Calculated properties

Q: What does HISS give for an interstitial H2 molecule in amorphous InGaZnO4 (cooled at 3 K/ps) (remark: a learned potential made the glass; not checked against measurements)?
A: The site-to-site standard deviation of the lowest barrier for splitting H2 into one metal-bonded hydrogen and a hydroxyl group in a single hop (sites beside voids, charge 0) is 0.27 eV and the standard deviation of the lowest single-hop H2 migration barrier over void-adjacent sites in charge state 0 is 0.40 eV.